Within r²SCAN+rVV10, polar Pca2₁ ZrO2 with cation-site Ga and anion-site F fractions of 12.5% and 6.25% respectively (σ = 0, single SQS configuration, Zr28Ga4O60F4) (remark: not checked against measurements) is found to have a lattice constant a of 5.297 Å, a b lattice parameter of 5.031 Å and a unit-cell parameter c of 5.079 Å.